hexagonal Hf$_4$AuC$_2$S (P$\bar{6}$m2), B incorporated on the C sublattice, 1 out of 8
functional: DFT-r2SCAN
density of states within about 0.4 eV of the Fermi energy: 0.418 states/eV per atom

cubic intermetallic TiTaMoRu (F$\bar{4}$3m)
functional: r²SCAN+SOC
density of states within about 0.4 eV of the Fermi energy: 0.656 states/eV per atom

orthorhombic intermetallic W$_3$TaMo$_2$Al$_2$ (Pmm2)
functional: DFT-PBEsol
density of states within about 0.4 eV of the Fermi energy: 0.363 states/eV per atom
shear modulus (VRH average): 136.3 GPa
Hill-averaged Young's modulus: 345.0 GPa
maximum zone-centre phonon frequency ω$_{max}$ of the modelled cell: 354.1 cm⁻¹
ΔE$_{mix}$ vs. Pmm2 W$_3$Mo$_3$Al$_2$ and Pmm2 W$_3$Ta$_3$Al$_2$: -19.78 meV per atom
isotropic Poisson ratio (VRH): 0.266

tetragonal iridium aluminum oxide (IrAl$_2$O$_6$) (P4$_2$/mnm), neutral antisite Al on the Ir sublattice, 36 atoms/cell
functional: DFT-r2SCAN
density of states within about 0.4 eV of the Fermi energy: 0.367 states/eV per atom

trigonal V$_6$Ge$_2$P (P31m), neutral missing vanadium atom (13-fold site), 27 atoms/cell
functional: MS0
density of states within about 0.4 eV of the Fermi energy: 0.815 states/eV per atom

Hf4NbCN4 (R3m), neutral N vacancy (site 2 of 4), 30-atom cell
functional: DFT-HSE06
density of states within about 0.4 eV of the Fermi energy: 0.270 states/eV per atom

cubic magnesium rhodium antimonide (MgRhSb) (F$\bar{4}$3m), Ca incorporated on the Mg sublattice, 1 out of 8
functional: DFT-r2SCAN
density of states within about 0.4 eV of the Fermi energy: 0.579 states/eV per atom

Ge7C (Pm), Ga substituting for Ge (site 3 of 7), 1 in 28
functional: r²SCAN+rVV10
density of states within about 0.4 eV of the Fermi energy: 0.112 states/eV per atom

tetragonal intermetallic MgRhZn (I4mm), Ag incorporated on the Mg sublattice, 1 out of 9
functional: r²SCAN+SOC
density of states within about 0.4 eV of the Fermi energy: 0.284 states/eV per atom

CoPdAu2In (P3m1)
functional: vdW-DF-C09
density of states within about 0.4 eV of the Fermi energy: 1.044 states/eV per atom
highest spin moment of any atom: 1.855 μB

CaLaCo4 (F-43m), neutral Ca-on-La antisite, 24-atom cell
functional: r²SCAN+rVV10
density of states within about 0.4 eV of the Fermi energy: 0.861 states/eV per atom
DOS spin polarization near E$_F$: -65.17 %
net spin magnetic moment per cell: 19.91 μB
highest spin moment of any atom: 1.668 μB

TiV (P4/nmm), Hf substituting for Ti, 1 in 16
functional: DFT-r2SCAN
density of states within about 0.4 eV of the Fermi energy: 1.467 states/eV per atom

LaZr15Si8 (Imm2)
functional: r²SCAN+SOC
density of states within about 0.4 eV of the Fermi energy: 0.607 states/eV per atom

monoclinic vanadium molybdenum platinum silicide (VMoPt$_4$Si$_6$) (Pm), neutral missing Pt atom (site 1 of 4), 24 atoms/cell
functional: DFT-HSE06
density of states within about 0.4 eV of the Fermi energy: 0.191 states/eV per atom

rhombohedral hafnium titanium nitride (Hf$_3$Ti$_4$N$_7$) (R$\bar{3}$m), H incorporated on the N sublattice (site 4 of 4), with 14.3% hydrogen
functional: DFT-HSE06
density of states within about 0.4 eV of the Fermi energy: 0.305 states/eV per atom

alpha-tungsten diphosphide, Bi incorporated on the P sublattice (6-fold site), 1 out of 24
functional: DFT-PBEsol
density of states within about 0.4 eV of the Fermi energy: 0.333 states/eV per atom